Relaxed structures from a DFT study of these cases:
- an O vacancy with added NH near the interface of orthorhombic HfO2(100) on amorphous SiO2
- an O vacancy near the interface of orthorhombic HfO2(100) on amorphous SiO2

They can include metastable forms and reference structures, such as a clean host or a free molecule. Learned potentials proposed many of the starting structures, and made any amorphous part.

A periodic cell (HHf50NO173Si37, charge +2), relaxed in r2SCAN:
262
Lattice="11.2608 0 0 0.0512 11.2991 0 0 0 25.829" pbc="T T T"
O 11.149 10.239 0.049
O 6.709 1.071 0.135
O 2.849 6.014 0.133
O 4.927 7.659 0.203
O 9.272 1.891 0.301
O 0.333 6.756 0.29
O 7.236 8.852 0.267
O 4.855 4.133 0.424
O 2.446 10.92 0.396
Hf 2.412 1.848 0.937
Hf 9.072 4.099 0.934
Hf 1.08 4.951 0.928
Hf 3.538 9.272 1.026
Hf 4.606 5.882 1.244
Hf 11.242 8.567 1.159
Hf 6.803 10.69 1.25
Hf 5.89 2.781 1.338
Hf 10.429 0.615 1.446
Hf 8.193 7.376 1.373
O 4.225 1.598 1.794
O 8.758 10.711 1.761
O 10.862 3.689 1.857
O 6.543 6.183 1.857
O 1.844 8.423 1.872
O 7.677 3.319 2.413
O 2.024 3.402 2.435
O 5.303 10.075 2.391
O 0.946 1.104 2.494
O 9.882 7.907 2.528
O 3.234 5.58 2.647
O 8.856 5.588 2.567
O 4.152 7.896 2.622
O 6.477 1.018 2.727
O 11.003 10.191 2.689
O 0.723 6.121 2.94
O 5.301 3.966 3.048
O 7.477 8.638 2.985
O 9.777 1.617 3.147
O 3.005 10.691 3.085
Hf 4.587 0.526 3.592
Hf 0.271 2.849 3.61
Hf 7.026 5.101 3.611
Hf 2.414 7.317 3.576
Hf 9.236 9.67 3.689
Hf 5.625 8.582 3.928
Hf 7.927 1.811 4.01
Hf 3.426 4.064 3.989
Hf 10.262 6.29 3.985
Hf 1.249 10.859 3.999
O 3.47 1.965 4.492
O 10.298 4.226 4.529
O 5.801 6.511 4.463
O 1.246 8.761 4.5
O 8.07 11.056 4.537
O 9.538 8.088 5.028
O 5.046 10.336 5.019
O 0.5 1.323 5.119
O 7.284 3.566 5.052
O 2.745 5.824 5.097
O 1.67 3.561 5.212
O 8.424 5.824 5.185
O 3.924 8.073 5.224
O 6.162 1.305 5.314
O 10.67 10.365 5.298
O 4.659 4.262 5.72
O 0.157 6.522 5.724
O 6.92 8.809 5.677
O 9.124 2.015 5.805
O 2.413 11.064 5.782
Hf 9.064 4.085 6.248
Hf 4.571 6.344 6.22
Hf 0.084 8.612 6.24
Hf 2.297 1.822 6.283
Hf 6.845 10.862 6.252
Hf 8.091 7.422 6.542
Hf 5.846 2.886 6.626
Hf 1.378 5.151 6.608
Hf 3.632 9.654 6.576
Hf 10.346 0.653 6.662
O 6.4 6.239 7.097
O 1.918 8.492 7.109
O 4.13 1.73 7.168
O 10.895 3.988 7.179
O 8.657 10.815 7.197
O 9.864 7.959 7.613
O 5.391 10.222 7.63
O 7.619 3.443 7.711
O 3.163 5.668 7.67
O 0.865 1.173 7.809
O 8.744 5.681 7.793
O 4.281 7.963 7.825
O 2.001 3.422 7.878
O 11.025 10.202 7.889
O 6.53 1.159 7.96
O 0.773 6.247 8.348
O 7.511 8.565 8.325
O 5.259 3.964 8.4
O 3.052 10.741 8.394
O 9.763 1.775 8.502
Hf 2.531 7.424 8.823
Hf 4.744 0.631 8.886
Hf 0.182 2.989 8.906
Hf 6.919 5.231 8.862
Hf 9.206 9.707 8.859
Hf 10.153 6.395 9.107
Hf 5.681 8.686 9.248
Hf 1.25 10.819 9.237
Hf 7.882 1.982 9.324
Hf 3.435 4.089 9.272
O 1.262 8.776 9.642
O 5.662 6.589 9.666
O 10.215 4.342 9.805
O 3.533 1.976 9.858
O 8.306 11.252 10.008
O 2.742 5.862 10.229
O 9.58 8.13 10.181
O 5.135 10.442 10.228
O 7.25 3.752 10.383
O 8.361 6 10.377
O 0.461 1.408 10.46
O 3.873 8.196 10.538
O 10.734 10.33 10.504
O 6.136 1.472 10.597
O 1.654 3.579 10.555
O 6.964 8.937 10.925
O 4.617 4.286 11.036
O 11.274 6.522 10.963
O 2.374 10.904 11.1
O 8.974 2.228 11.24
Hf 0.156 8.51 11.341
Hf 4.464 6.404 11.414
Hf 2.465 1.608 11.51
Hf 8.963 4.334 11.492
Hf 9.7 0.397 11.638
Hf 6.639 10.936 11.639
Hf 1.296 5.27 11.79
Hf 8.198 7.602 11.811
N 0.373 1.4 11.961
Hf 5.923 3.081 12.089
O 6.371 6.379 12.145
O 1.8 8.274 12.314
Hf 3.377 9.476 12.333
O 10.831 4.022 12.391
O 8.33 10.891 12.63
O 3.028 5.827 12.812
O 9.87 8.477 12.779
O 3.568 1.03 13.014
Si 0.312 2.78 13.041
O 8.802 5.884 12.992
O 6.148 1.297 13.12
O 5.193 10.374 13.109
O 1.924 3.219 13.164
O 7.477 3.879 13.187
O 4.609 7.771 13.151
O 10.769 10.732 13.388
O 7.287 8.285 13.517
O 4.546 3.447 13.555
Si 6.094 7.247 13.563
O 0.789 5.858 13.69
Si 4.893 0.537 13.836
H 0.268 11.114 13.854
Si 7.828 5.205 14.148
Si 10.204 9.331 14.123
O 2.654 9.879 14.181
Si 2.25 6.113 14.29
O 11.024 2.186 14.39
Si 3.164 3.485 14.357
O 6.482 6.043 14.613
O 0.275 8.739 14.782
O 2.82 4.851 15.132
O 2.503 7.429 15.166
Si 1.849 8.914 15.197
O 9.057 9.549 15.207
O 4.844 0.693 15.448
O 2.899 2.309 15.431
O 8.682 4.97 15.488
O 0.334 0.194 15.917
Si 11.002 1.695 15.948
O 9.447 1.629 16.35
Si 4.12 1.841 16.391
O 9.447 7.326 16.476
O 5.042 3.178 16.575
Si 9.116 8.896 16.704
O 1.748 9.486 16.727
Si 9.386 5.741 16.752
O 0.564 2.684 16.918
O 10.822 5.043 16.992
Si 0.513 10.441 17.178
O 7.493 3.019 17.325
O 10.373 9.638 17.424
O 7.701 9.103 17.475
Si 8.735 2.103 17.731
Si 6.052 3.546 17.795
O 3.659 1.386 17.878
Si 11.14 3.758 17.942
O 6.123 5.111 18.222
O 8.654 5.493 18.153
O 0.702 0.09 18.469
O 8.25 0.806 18.543
O 9.834 2.985 18.538
Si 7.033 8.855 18.955
O 5.59 2.661 19.065
Si 7.371 5.759 19.076
O 0.785 4.193 19.189
O 5.419 8.947 19.185
Si 4.256 1.797 19.358
O 7.364 7.336 19.355
O 1.203 6.791 19.582
O 0.658 9.33 19.885
O 7.702 9.947 19.943
Si 8.45 0.048 19.957
Si 0.333 10.894 19.965
O 4.682 0.462 20.133
O 10.042 11.077 20.239
Si 1.164 5.322 20.27
O 3.313 2.625 20.396
O 3.065 8.521 20.397
O 7.517 5.011 20.493
Si 1.505 8.117 20.469
Si 4.653 8.662 20.605
O 2.64 5.071 20.854
O 1.062 0.4 21.105
O 7.962 1.026 21.123
O 5.094 4.36 21.179
O 5.235 7.338 21.334
Si 3.584 3.9 21.4
O 0.186 5.389 21.575
Si 4.684 0.092 21.717
Si 6.579 4.585 21.74
O 4.98 9.808 21.704
O 0.926 7.868 21.966
O 3.292 0.427 22.409
Si 7.241 1.625 22.405
O 7.151 3.222 22.356
Si 1.716 0.645 22.547
O 5.798 0.922 22.538
Si 0.403 6.526 22.728
O 6.49 5.718 22.896
Si 5.474 6.979 22.893
O 3.382 3.689 23.005
O 1.411 2.125 23.133
O 4.073 6.688 23.631
O 10.318 6.662 23.612
O 8.121 1.342 23.75
O 6.187 8.197 23.721
O 1.228 10.88 23.66
O 1.59 6.204 23.773
Si 2.529 2.851 24.1
Si 2.781 6.941 24.599
O 3.335 1.754 24.957
O 2.619 8.47 25.121
Si 7.916 1.896 25.231
Si 10.133 6.406 25.214
Si 5.873 8.685 25.206
Si 1.14 11.071 25.241
O 1.874 3.575 25.466
O 10.633 4.758 25.5
O 7.421 3.399 25.594
O 5.193 10.106 25.594
O 0.593 1.24 25.78
O 8.591 5.871 25.793
O 9.639 7.963 25.796

A periodic cell (HHf50NO173Si37, charge +2), relaxed in r2SCAN:
262
Lattice="11.2608 0 0 0.0512 11.2991 0 0 0 25.829" pbc="T T T"
O 9.638 7.968 0.016
O 11.153 10.222 0.039
O 6.691 1.075 0.138
O 2.854 6.001 0.14
O 4.911 7.644 0.232
O 9.254 1.905 0.309
O 0.328 6.758 0.342
O 7.221 8.836 0.276
O 4.836 4.149 0.421
O 2.45 10.925 0.362
Hf 2.373 1.834 0.976
Hf 9.055 4.1 0.96
Hf 1.073 4.957 1.001
Hf 3.562 9.333 1.149
Hf 11.247 8.579 1.196
Hf 6.798 10.69 1.248
Hf 5.861 2.782 1.346
Hf 4.609 5.881 1.296
Hf 10.408 0.605 1.433
Hf 8.18 7.372 1.411
O 8.745 10.69 1.748
O 4.205 1.583 1.788
O 10.853 3.672 1.849
O 6.545 6.169 1.871
O 1.855 8.417 1.885
O 7.654 3.306 2.421
O 1.999 3.372 2.445
O 5.316 10.04 2.409
O 0.937 1.072 2.456
O 3.173 5.549 2.63
O 8.846 5.573 2.576
O 9.883 7.89 2.555
O 6.449 1.009 2.716
O 4.147 7.86 2.663
O 10.987 10.179 2.675
O 0.704 6.094 2.948
O 5.272 3.988 3.026
O 7.472 8.599 3.012
O 3.012 10.647 3.003
O 9.755 1.599 3.122
Hf 4.598 0.503 3.613
Hf 0.242 2.821 3.625
Hf 7.023 5.078 3.643
Hf 2.41 7.277 3.622
Hf 9.228 9.646 3.711
Hf 7.907 1.792 4.015
Hf 3.407 4.041 4.005
Hf 10.248 6.267 4.016
Hf 5.63 8.537 3.977
Hf 1.25 10.821 3.981
O 3.465 1.94 4.457
O 10.282 4.202 4.519
O 5.785 6.475 4.478
O 1.235 8.729 4.496
O 8.039 11.032 4.524
O 0.494 1.265 5.029
O 9.512 8.061 5.05
O 5.026 10.298 5.029
O 7.253 3.537 5.052
O 2.727 5.781 5.098
O 1.654 3.515 5.212
O 8.418 5.789 5.2
O 10.66 10.323 5.247
O 6.124 1.275 5.294
O 3.905 8.028 5.252
O 4.633 4.219 5.719
O 0.158 6.491 5.724
O 6.894 8.768 5.706
O 2.441 11.018 5.717
O 9.106 1.994 5.761
Hf 2.286 1.775 6.27
Hf 9.052 4.051 6.28
Hf 4.546 6.296 6.265
Hf 0.051 8.582 6.255
Hf 6.807 10.839 6.273
Hf 10.309 0.61 6.603
Hf 5.819 2.846 6.65
Hf 1.341 5.087 6.638
Hf 8.072 7.374 6.585
Hf 3.624 9.619 6.613
O 6.387 6.174 7.105
O 1.891 8.492 7.131
O 4.1 1.699 7.187
O 10.878 3.926 7.161
O 8.627 10.754 7.151
O 0.824 1.106 7.602
O 9.85 7.904 7.63
O 7.598 3.396 7.705
O 3.129 5.612 7.666
O 5.389 10.173 7.674
O 8.74 5.634 7.817
O 4.252 7.913 7.846
O 10.989 10.145 7.805
O 6.482 1.125 7.937
O 1.97 3.351 7.904
O 0.752 6.209 8.338
O 7.486 8.49 8.348
O 9.724 1.698 8.426
O 5.232 3.919 8.413
O 3.052 10.744 8.367
Hf 2.483 7.359 8.848
Hf 4.711 0.605 8.949
Hf 0.17 2.853 8.927
Hf 6.916 5.166 8.888
Hf 9.171 9.681 8.852
Hf 1.201 10.794 9.135
Hf 10.161 6.366 9.163
Hf 7.88 1.884 9.321
Hf 3.409 3.992 9.315
Hf 5.666 8.642 9.276
O 5.671 6.556 9.672
O 1.219 8.715 9.665
O 10.274 4.305 9.821
O 3.503 1.93 9.937
O 8.166 11.16 9.913
O 0.573 1.215 10.135
O 2.714 5.778 10.226
O 9.549 8.11 10.215
O 10.646 10.318 10.33
O 5.04 10.384 10.316
O 7.263 3.667 10.391
O 8.373 5.913 10.37
O 3.839 8.127 10.505
O 6.132 1.41 10.589
O 1.591 3.497 10.59
O 4.621 4.254 11.036
O 11.284 6.53 11
O 6.937 8.885 10.967
O 9.09 2.156 11.136
O 2.262 10.833 11.057
Hf 4.445 6.335 11.414
Hf 0.079 8.624 11.403
Hf 2.166 1.559 11.491
Hf 9.002 4.219 11.482
Hf 6.722 10.908 11.649
Hf 9.972 0.407 11.661
Hf 1.228 5.207 11.819
Hf 8.192 7.481 11.798
Hf 5.898 3.02 12.09
O 6.36 6.279 12.14
Hf 3.458 9.524 12.123
O 1.86 8.276 12.245
O 10.829 3.909 12.474
O 8.457 10.99 12.553
N 0.32 1.329 12.794
O 2.988 5.804 12.786
O 3.487 0.973 12.911
O 9.846 8.08 12.854
O 10.948 10.185 12.894
O 8.766 5.746 12.951
O 6.105 1.236 13.101
O 4.617 7.702 13.111
O 5.177 10.33 13.092
O 1.918 3.317 13.227
O 7.466 3.751 13.21
H 0.583 0.639 13.501
Si 0.304 2.875 13.466
Si 6.079 7.159 13.549
O 7.267 8.217 13.513
O 4.553 3.396 13.567
O 0.793 5.846 13.741
Si 4.8 0.505 13.765
Si 10.275 9.172 13.994
O 2.609 9.814 13.984
Si 7.822 5.1 14.134
Si 2.278 6.105 14.287
Si 3.174 3.503 14.364
O 6.485 5.962 14.603
O 0.3 8.629 14.792
O 11.082 2.842 14.961
O 2.909 4.886 15.145
O 2.575 7.434 15.129
Si 1.87 8.888 15.091
O 9.164 9.56 15.092
O 4.736 0.671 15.385
O 2.83 2.333 15.433
O 8.721 4.96 15.458
O 0.383 0.357 15.926
Si 11.039 1.827 16.222
Si 4.068 1.83 16.351
O 9.514 7.342 16.421
O 5 3.167 16.501
O 9.478 1.614 16.579
Si 9.208 8.929 16.609
O 1.852 9.582 16.564
Si 9.401 5.757 16.712
O 10.791 5.007 17.073
Si 0.61 10.495 17.08
O 7.442 3.112 17.258
O 10.476 9.675 17.322
O 0.559 2.61 17.395
O 7.797 9.151 17.413
Si 5.985 3.611 17.712
Si 8.631 2.202 17.825
O 3.639 1.399 17.855
O 6.042 5.185 18.119
O 8.583 5.576 18.073
Si 11.034 3.809 18.154
O 0.981 11.263 18.453
O 7.973 0.98 18.64
O 9.657 3.116 18.699
Si 7.076 8.924 18.881
O 5.516 2.775 19.013
Si 7.293 5.82 18.976
O 5.46 9.087 19.159
Si 4.215 1.87 19.321
O 7.29 7.388 19.285
O 0.667 4.314 19.366
O 1.26 6.911 19.667
O 10.019 0.031 19.924
Si 8.432 0.117 19.924
O 7.812 9.951 19.892
Si 0.349 10.947 19.91
O 4.681 0.564 20.124
O 0.505 9.366 20.079
O 3.255 2.685 20.367
O 7.44 5.063 20.39
Si 1.157 5.45 20.361
O 3.064 8.753 20.378
Si 1.534 8.243 20.552
Si 4.674 8.806 20.571
O 2.629 5.14 20.923
O 1.011 0.463 21.098
O 8.017 0.914 21.243
O 5.07 4.35 21.204
O 5.172 7.445 21.309
Si 3.55 3.926 21.404
O 0.158 5.53 21.64
Si 4.689 0.198 21.704
Si 6.575 4.623 21.674
O 5.053 9.925 21.689
O 1.086 7.939 22.09
O 7.235 3.281 22.26
O 3.274 0.47 22.39
Si 7.255 1.683 22.4
Si 1.692 0.661 22.529
O 5.762 1.082 22.525
O 6.485 5.783 22.812
Si 0.434 6.624 22.799
Si 5.454 7.031 22.848
O 3.34 3.699 23.009
O 1.38 2.122 23.167
O 4.064 6.702 23.609
O 1.232 10.874 23.64
O 10.34 6.77 23.664
O 6.146 8.225 23.728
O 8.098 1.409 23.765
O 1.583 6.183 23.837
Si 2.494 2.87 24.107
Si 2.8 6.927 24.608
O 3.347 1.799 24.972
Si 10.135 6.423 25.24
O 2.604 8.44 25.176
Si 5.845 8.672 25.23
Si 1.131 11.064 25.222
Si 7.892 1.921 25.25
O 1.849 3.575 25.488
O 10.634 4.777 25.518
O 7.392 3.418 25.623
O 5.17 10.096 25.63
O 0.58 1.233 25.757
O 8.596 5.876 25.803

A periodic cell (HHf50NO173Si37, charge +4), relaxed in r2SCAN:
262
Lattice="11.2608 0 0 0.0512 11.2991 0 0 0 25.829" pbc="T T T"
O 11.138 10.168 0.035
O 2.81 5.957 0.13
O 6.692 0.987 0.155
O 4.897 7.609 0.2
O 9.249 1.795 0.28
O 0.292 6.671 0.305
O 7.204 8.768 0.275
O 2.424 10.856 0.393
O 4.814 4.029 0.46
Hf 2.411 1.756 0.912
Hf 9.064 4.002 0.913
Hf 1.052 4.863 0.905
Hf 11.23 8.492 1.142
Hf 3.512 9.22 1.054
Hf 4.585 5.817 1.198
Hf 5.877 2.684 1.348
Hf 6.795 10.603 1.255
Hf 10.419 0.524 1.421
Hf 8.171 7.284 1.371
O 4.22 1.477 1.798
O 10.857 3.578 1.838
O 8.75 10.604 1.77
O 6.519 6.071 1.862
O 1.822 8.33 1.894
O 7.684 3.209 2.419
O 2.029 3.293 2.443
O 5.322 9.967 2.428
O 0.944 0.989 2.473
O 9.886 7.798 2.524
O 3.277 5.472 2.644
O 8.854 5.48 2.554
O 4.143 7.8 2.624
O 10.993 10.091 2.688
O 6.478 0.91 2.751
O 0.737 5.991 2.936
O 7.478 8.516 3.004
O 9.772 1.509 3.141
O 5.318 3.799 3.095
O 3.009 10.567 3.062
Hf 4.589 0.407 3.578
Hf 0.277 2.723 3.582
Hf 7.028 4.971 3.59
Hf 2.408 7.2 3.557
Hf 9.23 9.552 3.668
Hf 5.617 8.459 3.923
Hf 7.934 1.698 4.004
Hf 3.434 3.938 3.959
Hf 10.269 6.168 3.953
Hf 1.248 10.735 3.974
O 3.486 1.832 4.505
O 10.314 4.102 4.526
O 5.808 6.386 4.467
O 1.241 8.639 4.506
O 8.09 10.94 4.574
O 9.547 7.958 5.008
O 5.045 10.221 5.049
O 0.507 1.181 5.08
O 7.291 3.438 5.067
O 2.754 5.689 5.075
O 1.675 3.424 5.204
O 8.432 5.683 5.158
O 3.919 7.953 5.23
O 6.168 1.176 5.349
O 10.657 10.229 5.317
O 4.653 4.109 5.743
O 0.164 6.394 5.725
O 6.92 8.69 5.677
O 9.13 1.885 5.814
O 2.432 10.929 5.771
Hf 2.313 1.684 6.244
Hf 9.087 3.95 6.221
Hf 4.58 6.198 6.181
Hf 0.075 8.48 6.228
Hf 6.842 10.728 6.24
Hf 8.111 7.277 6.478
Hf 10.327 0.497 6.641
Hf 5.864 2.749 6.628
Hf 1.389 5.001 6.565
Hf 3.652 9.543 6.566
O 6.405 6.073 7.091
O 1.919 8.408 7.117
O 4.132 1.603 7.249
O 10.901 3.872 7.192
O 8.598 10.69 7.292
O 3.171 5.529 7.63
O 9.853 7.836 7.582
O 0.848 1.021 7.681
O 7.639 3.318 7.735
O 5.428 10.088 7.707
O 8.776 5.538 7.761
O 4.306 7.831 7.805
O 2.005 3.272 7.868
O 10.965 10.086 7.955
O 6.508 1.051 8.052
O 0.818 6.141 8.336
O 7.506 8.317 8.252
O 5.306 3.837 8.426
O 3.09 10.616 8.423
O 9.742 1.661 8.521
Hf 6.951 5.101 8.817
Hf 2.53 7.309 8.754
Hf 0.191 2.78 8.874
Hf 9.087 9.565 8.923
Hf 4.712 0.509 8.966
Hf 10.207 6.246 9.026
Hf 3.486 3.891 9.19
Hf 5.717 8.531 9.165
Hf 1.223 10.747 9.178
Hf 7.871 1.882 9.364
O 5.679 6.468 9.68
O 1.342 8.678 9.683
O 3.555 1.881 9.921
O 10.381 4.258 9.877
O 2.793 5.688 10.147
O 9.703 7.959 10.09
O 8.478 11.283 10.249
O 0.555 1.187 10.276
O 8.401 5.862 10.311
O 5.216 10.207 10.432
O 1.69 3.367 10.519
O 7.258 3.628 10.451
O 3.882 8.035 10.483
O 7.41 9.077 10.549
O 10.8 10.21 10.569
O 6.186 1.268 10.666
O 0.082 6.446 11.009
O 4.61 4.218 11.061
O 2.578 10.961 11.052
O 9.133 2.238 11.281
Hf 0.199 8.437 11.345
Hf 4.471 6.255 11.414
Hf 10.146 0.574 11.524
Hf 9.024 4.273 11.518
Hf 1.338 5.053 11.493
Hf 2.324 1.57 11.591
Hf 8.263 7.525 11.575
Hf 6.814 10.803 11.658
Hf 3.554 9.456 11.975
Hf 5.894 3.002 12.142
O 6.402 6.57 12.057
O 1.823 8.595 12.354
O 10.926 4.053 12.472
O 4.117 1.691 12.678
O 2.637 6.113 12.68
O 9.752 8.435 12.665
O 0.659 0.664 12.787
O 8.871 5.949 12.911
O 9.103 10.897 12.931
O 7.093 8.773 13.017
O 4.557 7.798 13.125
O 4.989 10.556 13.053
O 6.502 1.19 13.21
O 7.459 4.018 13.184
O 2.001 3.628 13.292
Si 6.131 7.535 13.403
O 4.781 3.949 13.636
N 1.767 0.519 13.659
Si 5.011 0.745 13.726
Si 9.586 9.605 13.816
Si 0.441 4.014 13.886
O 2.295 10.472 13.922
Si 7.871 5.368 14.098
O 0.652 5.588 14.265
Si 2.129 6.358 14.255
O 11.151 9.623 14.273
Si 3.377 3.917 14.38
O 6.72 6.491 14.513
H 1.425 0.826 14.577
O 11.109 2.858 14.751
O 1.987 7.852 14.794
Si 1.364 9.346 14.853
O 3.096 5.369 15.078
O 8.659 9.425 15.099
O 4.729 0.94 15.309
O 2.957 2.734 15.404
O 8.712 5.129 15.45
O 0.225 0.551 15.909
Si 10.953 2.049 16.146
Si 4.12 2.087 16.348
O 1.397 9.691 16.426
O 9.394 1.95 16.466
O 9.563 7.447 16.471
O 5.083 3.378 16.564
Si 8.953 8.944 16.632
Si 9.359 5.872 16.779
O 10.743 5.103 17.108
Si 0.275 10.678 17.074
O 0.576 2.797 17.248
O 10.108 9.928 17.213
O 7.471 3.3 17.436
O 7.566 9.02 17.458
O 3.62 1.563 17.791
Si 8.661 2.335 17.865
Si 5.997 3.748 17.863
O 8.527 5.727 18.122
Si 11.077 3.901 18.169
O 6.01 5.304 18.31
O 0.584 0.137 18.439
O 8.137 0.984 18.54
O 9.747 3.162 18.748
Si 6.915 8.909 18.968
O 5.517 2.783 19.054
Si 7.3 5.905 19.142
O 5.296 8.956 19.158
Si 4.185 1.907 19.316
O 0.793 4.323 19.332
O 7.309 7.457 19.533
O 1.28 6.891 19.659
O 0.518 9.356 19.847
Si 8.335 0.159 19.919
O 7.544 10.094 19.851
Si 0.212 10.923 19.937
O 4.597 0.543 20.044
O 9.918 11.12 20.157
O 3.248 2.717 20.372
Si 1.21 5.447 20.384
O 7.5 5.047 20.487
Si 1.441 8.247 20.529
O 2.967 8.77 20.496
Si 4.573 8.759 20.618
O 2.668 5.163 20.983
O 0.937 0.404 21.095
O 7.896 1.113 21.114
O 5.102 4.339 21.228
O 5.072 7.4 21.342
Si 3.577 3.929 21.441
Si 4.64 0.181 21.637
O 0.157 5.498 21.612
O 5.053 9.92 21.644
Si 6.587 4.631 21.76
O 0.838 7.989 22.019
O 3.22 0.414 22.314
Si 7.181 1.706 22.399
O 7.207 3.308 22.417
Si 1.652 0.622 22.514
O 5.686 1.103 22.451
Si 0.344 6.624 22.765
O 6.471 5.808 22.864
Si 5.4 7.018 22.877
O 3.37 3.647 23.03
O 1.37 2.094 23.13
O 10.254 6.671 23.64
O 1.214 10.836 23.635
O 8.025 1.295 23.733
O 4.04 6.655 23.66
O 6.099 8.247 23.7
O 1.536 6.256 23.781
Si 2.508 2.787 24.091
Si 2.748 6.921 24.618
O 3.31 1.671 24.933
Si 7.88 1.817 25.227
Si 10.094 6.338 25.221
O 2.579 8.44 25.164
Si 5.834 8.65 25.212
Si 1.127 11.004 25.217
O 1.866 3.5 25.468
O 10.607 4.682 25.48
O 7.39 3.317 25.614
O 5.167 10.064 25.648
O 0.577 1.17 25.769
O 8.564 5.786 25.794
O 9.603 7.894 25.82
